Calculated properties

Compound & Space group & Method & Atomic volume [Å3/atom] \\
\hline
MgCd$_{2}$F$_{6}$ & P-31m & rev-vdW-DF2 & 13.7 \\
Sr$_{2}$SSe & P4/mmm & PBEsol+D3(BJ) & 27.3 \\
Ta$_{2}$RuCu & Cmmm & DFT-PBEsol & 15.1 \\
CaZnGe & Cmcm & DFT-PBEsol & 21.0 \\
KCaBN$_{2}$ & I-4m2 & PBE0 & 20.7 \\
AuAlSnS$_{4}$ & I-4 & HISS & 23.5 \\
CaLaZn$_{2}$As$_{2}$ & P-3m1 & DFT-r2SCAN & 22.5 \\
Na2CdCl4 & Cmmm & MACE-MPA-0 (machine-learned potential) & 26.3 \\